Simulation summary

Formula; Case; Theory; Remark; Result
substitutional fluorine impurity (F_O) in an amorphous oxide of In and Ga in the atomic ratio 1:5; +1 charge state, F as fluoride coordinated to three Ga atoms at 1.93, 2.08 and 2.31 Å; r²SCAN; a learned potential made the glass; "highest harmonic wavenumber of the defect's atoms, with the host held 406 cm-1; Bader charge of that F -0.79 e"
fluorine substituting for oxygen in amorphous indium gallium zinc oxide (In:Ga:Zn = 2:1:1); charge +1, as a fluoride ion, with F bonded to Zn at 2.09 Å, Zn at 2.11 Å, In at 2.17 Å, In at 2.27 Å; r²SCAN; a learned potential made the glass; "highest harmonic wavenumber of the defect's atoms, with the host held 400 cm-1; Bader charge of that F -0.80 e"
substitutional chlorine impurity (Cl_O) in an amorphous oxide of In and Zn in the atomic ratio 1:3; charge +1, as a chloride ion, with Cl bonded to Zn at 2.34 Å, Zn at 2.44 Å, Zn at 2.53 Å, In at 2.81 Å; r²SCAN; a learned potential made the glass; "highest harmonic wavenumber of the defect's atoms, with the host held 256 cm-1; Bader charge of that Cl -0.66 e"
absorbed moisture (a single H2O, molecular or as two -OH groups) in InGaZnO4 quenched to the amorphous state at 270 K/ps; charge 0, as two hydroxyls, with O bonded to Ga at 1.97 Å, In at 2.31 Å, In at 2.33 Å, and O bonded to Ga at 1.94 Å, In at 2.22 Å; r²SCAN; a learned potential made the glass; "highest harmonic wavenumber of the defect's atoms, with the host held 3640 cm-1; mean Bader charge of that O -1.30 e"
N on O's site in amorphous In-Ga oxide (In:Ga = 3:1); charge -1, as a nitride ion, with N bonded to Ga at 1.93 Å, In at 2.13 Å, In at 2.19 Å, In at 2.40 Å, In at 2.58 Å; r²SCAN; a learned potential made the glass; "highest harmonic wavenumber of the defect's atoms, with the host held 673 cm-1; Bader charge of that N -1.61 e"
amorphous indium zinc oxide (In:Zn = 5:1 in atomic ratio) with interstitial chlorine; charge -1, as a chloride ion, with Cl bonded to Zn at 2.41 Å, Zn at 2.42 Å, In at 2.83 Å; r²SCAN; a learned potential made the glass; "highest harmonic wavenumber of the defect's atoms, with the host held 240 cm-1; Bader charge of that Cl -0.69 e"
F interstitial in 1:1:2 (In:Ga:Zn) amorphous In-Ga-Zn oxide; q = -1, fluoride, d(F–Zn) = 2.10 Å, d(F–In) = 2.20 Å, 2.44 Å; r²SCAN; a learned potential made the glass; "highest harmonic wavenumber of the defect's atoms, with the host held 336 cm-1; Bader charge of that F -0.81 e"
chlorine substituting for oxygen in amorphous indium gallium zinc oxide (In:Ga:Zn = 2:1:2); charge +1, as a chloride ion, with Cl bonded to Zn at 2.27 Å, In at 2.52 Å, In at 2.72 Å; r²SCAN; a learned potential made the glass; "highest harmonic wavenumber of the defect's atoms, with the host held 315 cm-1; Bader charge of that Cl -0.65 e"
Cl interstitial in 1:4:1 (In:Ga:Zn) amorphous In-Ga-Zn oxide; charge -1, as a chloride ion, with Cl bonded to Ga at 2.40 Å, In at 2.63 Å, In at 2.91 Å; r²SCAN; a learned potential made the glass; "highest harmonic wavenumber of the defect's atoms, with the host held 253 cm-1; Bader charge of that Cl -0.68 e"
interstitial F in amorphous Ga-Zn oxide (Ga:Zn = 1:1); charge -1, as a fluoride ion, with F bonded to Zn at 1.96 Å, Ga at 1.98 Å, Zn at 2.22 Å; r²SCAN; a learned potential made the glass; "highest harmonic wavenumber of the defect's atoms, with the host held 409 cm-1; Bader charge of that F -0.79 e"
substitutional fluorine impurity (F_O) in an amorphous oxide of In and Zn in the atomic ratio 2:1; charge -1, as a fluoride ion, with two electrons trapped near it, with F bonded to In at 2.14 Å, Zn at 2.20 Å, Zn at 2.30 Å, In at 2.41 Å; r²SCAN; "a learned potential made the glass; in a larger cell the conduction band may take its electrons"; "highest harmonic wavenumber of the defect's atoms, with the host held 386 cm-1; Bader charge of that F -0.79 e"
substitutional nitrogen impurity (N_O) in an amorphous oxide of In and Ga in the atomic ratio 1:2; charge -1, as a nitride ion, with N bonded to Ga at 1.87 Å, Ga at 1.92 Å, Ga at 1.94 Å, In at 2.11 Å; r²SCAN; a learned potential made the glass; "highest harmonic wavenumber of the defect's atoms, with the host held 732 cm-1; Bader charge of that N -1.66 e"
O interstitial in 5:1:6 (In:Ga:Zn) amorphous In-Ga-Zn oxide; charge -2, as an oxide ion, with O bonded to Zn at 1.93 Å, In at 2.09 Å, In at 2.18 Å; r²SCAN; a learned potential made the glass; "highest harmonic wavenumber of the defect's atoms, with the host held 512 cm-1; Bader charge of that O -1.28 e"
N on O's site in amorphous In-Ga-Zn oxide (In:Ga:Zn = 1:1:4); charge -1, as a nitride ion, with N bonded to Zn at 2.00 Å, Zn at 2.00 Å, Zn at 2.03 Å, Zn at 2.07 Å, Zn at 2.15 Å; r²SCAN; a learned potential made the glass; "highest harmonic wavenumber of the defect's atoms, with the host held 561 cm-1; Bader charge of that N -1.55 e"
chlorine substituting for oxygen in amorphous indium gallium zinc oxide (In:Ga:Zn = 3:1:1); charge +1, as a chloride ion, with Cl bonded to Ga at 2.30 Å, In at 2.57 Å, In at 2.63 Å, In at 2.81 Å; r²SCAN; a learned potential made the glass; "highest harmonic wavenumber of the defect's atoms, with the host held 301 cm-1; Bader charge of that Cl -0.65 e"
interstitial F in amorphous In-Ga oxide (In:Ga = 2:1); charge -1, as a fluoride ion, with F bonded to Ga at 1.98 Å, In at 2.21 Å, In at 2.35 Å; r²SCAN; a learned potential made the glass; "highest harmonic wavenumber of the defect's atoms, with the host held 424 cm-1; Bader charge of that F -0.80 e"
fluorine substituting for oxygen in amorphous indium gallium zinc oxide (In:Ga:Zn = 3:2:1); charge -1, as a fluoride ion, with two electrons trapped near it, with F bonded to In at 2.15 Å, Zn at 2.23 Å, Ga at 2.29 Å; r²SCAN; "a learned potential made the glass; in a larger cell the conduction band may take its electrons"; "highest harmonic wavenumber of the defect's atoms, with the host held 343 cm-1; Bader charge of that F -0.81 e"
O interstitial in 5:1:3 (In:Ga:Zn) amorphous In-Ga-Zn oxide; charge -2, as an oxide ion, with O bonded to Zn at 2.09 Å, Ga at 2.10 Å, In at 2.12 Å, In at 2.20 Å; r²SCAN; a learned potential made the glass; "highest harmonic wavenumber of the defect's atoms, with the host held 554 cm-1; Bader charge of that O -1.31 e"
fluorine substituting for oxygen in amorphous indium gallium zinc oxide (In:Ga:Zn = 1:3:6); charge -1, as a fluoride ion, with two electrons trapped near it, with F bonded to Zn at 2.01 Å, Zn at 2.14 Å, In at 2.53 Å; r²SCAN; "a learned potential made the glass; in a larger cell the conduction band may take its electrons; the ion has left its site, so it's more like an interstitial near a neutral vacancy"; "highest harmonic wavenumber of the defect's atoms, with the host held 368 cm-1; Bader charge of that F -0.81 e"
F on O's site in amorphous In2O3; charge -1, as a fluoride ion, with two electrons trapped near it, with F bonded to In at 2.22 Å, In at 2.28 Å, In at 2.30 Å; r²SCAN; "a learned potential made the glass; in a larger cell the conduction band may take its electrons; the ion has left its site, so it's more like an interstitial near a neutral vacancy"; "highest harmonic wavenumber of the defect's atoms, with the host held 346 cm-1; Bader charge of that F -0.81 e"
substitutional fluorine impurity (F_O) in an amorphous oxide of In and Ga in the atomic ratio 1:1; q = +1, fluoride, d(F–Ga) = 1.99 Å, d(F–In) = 2.31 Å, 2.34 Å; r²SCAN; a learned potential made the glass; "highest harmonic wavenumber of the defect's atoms, with the host held 339 cm-1; Bader charge of that F -0.79 e"
nitrogen-on-oxygen substitutional defect in Ga2O3 (amorphous); charge -1, as a nitride ion, with N bonded to Ga at 1.81 Å, Ga at 1.85 Å, Ga at 1.88 Å; r²SCAN; a learned potential made the glass; "highest harmonic wavenumber of the defect's atoms, with the host held 872 cm-1; Bader charge of that N -1.65 e"
substitutional fluorine impurity (F_O) in an amorphous oxide of In and Zn in the atomic ratio 1:2; charge -1, as a fluoride ion, with two electrons trapped near it, with F bonded to Zn at 1.98 Å, Zn at 2.26 Å, Zn at 2.39 Å; r²SCAN; "a learned potential made the glass; the ion has left its site, so it's more like an interstitial near a neutral vacancy; in a larger cell the conduction band may take its electrons"; "highest harmonic wavenumber of the defect's atoms, with the host held 311 cm-1; Bader charge of that F -0.81 e"
one added water molecule (whole or as two hydroxyls) in amorphous In-Zn oxide (In:Zn = 1:5); charge 0, as two hydroxyls, with O bonded to Zn at 1.98 Å, Zn at 2.01 Å, In at 2.25 Å, and O bonded to Zn at 1.98 Å, In at 2.24 Å; r²SCAN; a learned potential made the glass; "highest harmonic wavenumber of the defect's atoms, with the host held 2868 cm-1; mean Bader charge of that O -1.30 e"